When tetragonal (P42/nmc) Hf0.5Zr0.5O2 with Si on 6.25% of the cation sites (clamped to the polar phase's (111) plane at -2% biaxial strain, in its own lowest orientation, one quasi-random Hf15Zr15Si2O64 cell) is calculated with r²SCAN+rVV10 (remark: not checked against measurements; the tetragonal cell is distorted, and is tetragonal only on average), the minimum pseudocubic lattice parameter is 5.047 Å, the middle pseudocubic lattice parameter is 5.086 Å and the longest pseudocubic lattice constant is 5.211 Å.
We ran LDA on Ti-doped t-HfO₂ (P42/nmc, 12.5% Ti on cation sites) (lattice-matched to the polar phase's (001) plane under 0% biaxial strain, own minimum-energy orientation, cation disorder from a single Hf₂₈Ti₄O₆₄ SQS) (remark: not checked against measurements; the tetragonal cell is distorted, and is tetragonal only on average) and found that its minimum pseudocubic lattice parameter is 4.937 Å, its middle pseudocubic lattice parameter is 5.011 Å and its longest pseudocubic lattice constant is 5.156 Å.